Task: estimate the r2SCAN+rVV10 result for CsCl-type caesium bromide (Pm-3m) (at 300 kelvin).
Answer: frequency below which heat is carried (50%) 36 cm-1 and frequency below which heat is carried (90%) 66 cm-1

Task: estimate the r2SCAN+U result for BaMn2O4 (P21/m) (at 300 K).
Answer: frequency below which heat is carried (50%) 99 cm-1 and frequency below which heat is carried (90%) 361 cm-1

Task: estimate the r2SCAN+rVV10 result for LaHBr2 (P63/mmc) (at 600 K).
Answer: frequency below which heat is carried (50%) 45 cm-1 and frequency below which heat is carried (90%) 106 cm-1

Task: estimate the r2SCAN+rVV10 result for half-Heusler LiMgBi (at 300 kelvin).
Answer: frequency below which heat is carried (50%) 32 cm-1 and frequency below which heat is carried (90%) 65 cm-1